Calculated properties

When a neutral Ga antisite on the Mo site in Ga₃Mo [P4₂/mnm] (Ga-rich limit, 32-atom supercell) is calculated with HSE06 (remark: doubtful: it includes the strain energy of another functional's geometry), the defect formation energy is 1.27 eV.
We ran r2SCAN on Al₄P₃As [P3m1] and found that its energy of formation is -0.71 eV per atom.
We ran DSH on a neutral F interstitial in Mg5VO6 [C2/m] (36-atom cell) and found that its theoretical gap between filled and empty levels is 2.972 eV, its net spin moment of the cell is 8 μB and its largest spin moment on one atom is 2.440 μB.
We ran PET-MAD-S 1.6 (machine-learned potential) on a neutral vacancy on the Pd sublattice (site 2 of 3) in In₆Pd₅ [C2/m] (Pd-rich limit, 33-atom supercell) and found that its defect formation energy is 1.12 eV.